{"compound": "amorphous HfO2 with 6.7 OH per nm²", "system": "reaction O-H* + HfI4 → O-HfI3* + HI at a full inhibitor layer of (dimethylamino)trimethylsilane (bound by SiMe3(NMe2) + H* → SiC3H9* + C2H7N; 2.5 per nm²), 1.19 nm² cell, gas at 10 Pa", "method": "transition-state theory on optB88-vdW//r2SCAN+rVV10", "remark": "not checked against measurements; one patch of a glass that a learned potential made; with estimated vibrations", "Arrhenius activation energy at 250 °C, relative to the adsorbed state [eV]": 1.43, "log10 of the reverse rate constant in s⁻¹ at 250 °C": -1.2, "Arrhenius activation energy for product desorption into the gas phase at 250 °C [eV]": 0.42, "log10 of the desorption rate constant of the gaseous product in s⁻¹ at 250 °C": 11.4, "log10 of the reactive sticking probability at 250 °C": -10.1}